Computed values

[DFT-PBEsol] Cd₄Sn₂S₃Se₃ (#8): formation enthalpy = -0.49 eV per atom